Simulation summary

crystal	space group	method	remark	result
Rh₃Zn	P4/mmm	PBEsol	-	density of states within about 0.2 eV of the Fermi level 1.124 states/eV per atom; Drude plasma energy (mean over directions) 5.829 eV; Drude plasma energy (in the basal plane) 6.324 eV; Drude plasma energy (along c) 4.686 eV; resistivity times mean free path, ρλ (mean over directions) 6.910 10⁻¹⁶ Ω m²; resistivity times mean free path, ρλ (in the basal plane) 6.036 10⁻¹⁶ Ω m²
Ba₂NiCuAs₂	P-6m2	PET-OMat-S (machine-learned potential)	-	lowest optical phonon at the zone centre (negative if imaginary) 63.44 cm⁻¹
CsInF3	Fm-3m	PBEsol	-	density 4.971 g/cm³; mean distance to the nearest neighbour 2.387 Å; lattice constant a 9.338 Å; mean distance from the F site to its first shell of neighbours 2.096 Å
Ca₂Pd₃Ga	R-3m	PBEsol	-	lowest optical phonon at the zone centre (negative if imaginary) 87.14 cm⁻¹
Zr₄AsN₂S	P-6m2	MACE-MPA-0 (machine-learned potential)	-	formation energy -1.48 eV/atom
Fe8Co2InSn	I4/mmm	HSEsol	-	density of states within about 0.4 eV of the Fermi level 0.401 states/eV per atom; spin polarisation near the Fermi level -40.16 %; largest spin moment on one atom 3.158 μB
KAuTe2	P4/mbm	PBEsol	doubtful	hole mass (harmonic mean over directions) 1.094 m_e
ZrNbAl₄	F-43m	OFR2	-	volume 16.4 Å³/atom